Calculated properties

- Mg3Cd3Se5Te (P3m1, #156): PET-OMAD-S (machine-learned potential) lowest optical phonon frequency at Γ (imaginary shown as negative) 17.51 cm^-1
- VP2 (C2/m, #12), -0.8% strain applied along the [001] axis: r2SCAN meta-GGA lowest optical phonon frequency at Γ (imaginary shown as negative) 222.9 cm^-1
- Ca2Au2PSb (P3m1), at 3 GPa: SevenNet-l3i5 (machine-learned potential) lowest optical phonon frequency at Γ (imaginary shown as negative) 56.02 cm^-1
- Fe3PdO (Pm-3m), on the lattice of Fe3PdN: r2SCAN meta-GGA lowest optical phonon frequency at Γ (imaginary shown as negative) 102.3 cm^-1
- vacancy-ordered double perovskite Cs2ZrBr6: r2SCAN meta-GGA lowest optical phonon frequency at Γ (imaginary shown as negative) 30.19 cm^-1, relative permittivity εr (electronic contribution, averaged over directions) 3.219, isotropically averaged refractive index n(λ → ∞) 1.794, optical anisotropy Δn (ne − no) 0.000
- BaAs (P-6m2): r2SCAN meta-GGA lowest optical phonon frequency at Γ (imaginary shown as negative) 81.65 cm^-1
- Mg2Hg2SSeTe2 (Cmm2): r2SCAN meta-GGA lowest optical phonon frequency at Γ (imaginary shown as negative) 15.18 cm^-1
- CaScTaIr2 (I-4m2, #119): DFT (PBEsol) lowest optical phonon frequency at Γ (imaginary shown as negative) 109.4 cm^-1, ρab (phonon-limited, 300 K) 62.36 micro-ohm cm, phonon-limited resistivity along the c axis at room temperature 45.71 micro-ohm cm, e-ph coupling constant 0.402, conduction-electron mean free path at room temperature 4.759 nm
- SnPt2S2Se4 (C2/m): rVV10 lowest optical phonon frequency at Γ (imaginary shown as negative) 69.07 cm^-1
- SrZrPd2 (P4/mmm, #123), (001) plane strained biaxially by -0.5%: rev-vdW-DF2 lowest optical phonon frequency at Γ (imaginary shown as negative) 67.94 cm^-1
- Li2CdSnS4 (I-42m, #121), +3% (001) biaxial strain, out-of-plane dimension fixed: r2SCAN meta-GGA lowest optical phonon frequency at Γ (imaginary shown as negative) 73.04 cm^-1, relative permittivity εr (electronic contribution, averaged over directions) 4.644, isotropically averaged refractive index n(λ → ∞) 2.155, optical anisotropy Δn (ne − no) -0.120
- MgH4O2I2 (C2/m, #12): r²SCAN+D3(BJ) lowest optical phonon frequency at Γ (imaginary shown as negative) 36.19 cm^-1, relative permittivity εr (electronic contribution, averaged over directions) 2.867, isotropically averaged refractive index n(λ → ∞) 1.693